rev-vdW-DF2 gives an ordered monolayer of the alcohol C10H5F17O (R-OH → RO* + H*, R = 1H,1H,2H,2H-perfluorodecyl, H* on a surface anion) on bare monoclinic ZrO2(-111) (remark: this kind of calculation missed its lab check; at one density or more, protons moved, so the layer isn't quite the equation's product) a preferred areal density based on per-molecule energy (2.25 versus 3.38) of 2.25 molecules/nm².

r²SCAN+rVV10 on rev-vdW-DF2 geometries gives an ordered monolayer of the phosphonic acid C11H25O3P (R-PO(OH)2 → RPO3H* + ½ H2, R = undecyl) on pristine Al(111) (remark: this kind of calculation missed its lab check) a molecular areal density of lowest energy per molecule (candidates 3.63, 4.15 and 4.84) of 4.84 molecules/nm².